When ScLa2Tl3Te6 [C2/m] is calculated with r²SCAN+rVV10, the energy above hull (E_hull) is 16 meV per atom, the crystal binding energy relative to isolated atoms is 4.12 eV/atom, the mass density is 6.68 g/cm³ and the ΔE_f with SOC is -1.186 eV/atom.

We ran r2SCAN on Mg2NiCu5 [P4/mmm] and found that its colour parameter L* is 87, its a* is -2, its CIELAB yellow-blue coordinate b* is 13 and its C* value in CIELAB color space is 13.

We ran r2SCAN on HfPtAl [P-62m] and found that its wavelength at the reflectance minimum is 470 nm and its dip reflectance is 48 %.

When Zr2KTe6 [Amm2] is calculated with r²SCAN+rVV10, the bandwidth of hyperbolic dispersion is 1.11 eV and the average interband dielectric loss factor ε″ over the 800–2500 nm band is 3.5.